Calculated properties

With r2SCAN, we obtain for Co5PdS8 (space group F-43m) a colour parameter L* of 72, a CIELAB a* of -1, a colour coordinate b* of 2 and a metric chroma C*ab of 3. With r2SCAN+U+rVV10, we obtain for TlCdFe2Br8 (space group P1) an electron density-of-states effective mass of 8.3 mₑ, an effective density of states for electrons at T = 300 K of 6e+20 cm^-3, a gap to the next-higher conduction band in the same spin channel of 0.02 eV, an effective mass of holes of 42 mₑ, a hole DOS effective mass of 11 mₑ and a 300 K effective density of valence-band states NV of 8.9e+20 cm^-3. Calculations on NaGaCl2F2 (space group Cmcm) with r2SCAN shifted to the HSE06 gap yield a direct-transition absorption onset at α = 1 × 10⁴ cm⁻¹ of 6.11 eV, a calculated energy difference ΔE (absorption onset minus band gap) of 0.45 eV, a direct-transition absorption onset at α = 10 × 10⁴ cm⁻¹ of 6.97 eV, an α_direct at λ = 589 nm of 0.00 per μm and a limiting efficiency of a 0.5-micrometre-thick solar cell based on the direct absorption spectrum of 0.0 %. With r2SCAN+rVV10, we obtain for SrLaAgS3 (space group C2/m) a main component Vzz of the EFG tensor at Ag of -6.21 ×10²¹ V/m², an EFG asymmetry (Ag) of 0.06, a main component Vzz of the EFG tensor at Sr of -3.03 ×10²¹ V/m², an EFG asymmetry (Sr) of 0.47, a magnitude of the Sr quadrupole coupling constant of 22.4 MHz and a position of the highest-frequency peak in the strontium NQR spectrum of 3.66 MHz. With r2SCAN, we obtain for Sc3InC2 (space group P63/mmc) an average volume per atom of 17 Å3/atom. Calculations on NiCo2Te6 (space group P-31m) with r2SCAN+rVV10 yield a DOS(EF) (with SOC) of 0.38 per eV per atom. Calculations on CaCrF6 (space group Fm-3m) with r2SCAN+U yield an electron density-of-states effective mass of 4.1 mₑ, an effective density of states for electrons at T = 300 K of 2.1e+20 cm^-3, a gap to the next-higher conduction band in the same spin channel of 2.82 eV, an opposite-spin CB edge relative to the overall CB minimum of 1.51 eV, an effective mass of holes of 11 mₑ and a hole DOS effective mass of 11 mₑ. Calculations on θ-Al2O3 (space group C2/m) with r2SCAN yield a B/G of 1.81, a compressional wave velocity of 9.92 km s⁻¹, a S-wave velocity VS of 5.60 km s⁻¹, an average sound velocity of 6.23 km s⁻¹, a θD of 880 K and a κ_min of 2.6 W/(m·K). Experiment gives Al2O3 (corundum, R-3c) a longitudinal speed of sound of 10.83 km/s. Experiment gives Al2O3 (phase not stated) a transverse speed of sound of 6.36 km/s (293 K) and a Debye temperature of 923 K.